Simulation summary

BaMgCoGa<sub>2</sub> (#123) by HISS → theoretical electronic band gap 0.0 eV